Compound; Case; Theory; Remark; avg. O bond length (O CN = 3, negative polar face) [Å]; Average net Bader charge of O with 3 cation neighbors at the P− surface [e]; avg. O bond length (O CN = 4, negative polar face) [Å]; Average net Bader charge of O with 4 cation neighbors at the P− surface [e]
freestanding (111)-oriented Hf0.5Zr0.5O2 thin film 5 cation layers thick, cut from the ferroelectric orthorhombic Pca2_1 phase; polar axis c, Hf and Zr in alternate planes, with 1 × (O replaced by 2 F) on each face per 45 Å² cell; r²SCAN+rVV10; not checked against measurements; 2.13; -1.32; 2.20; -1.35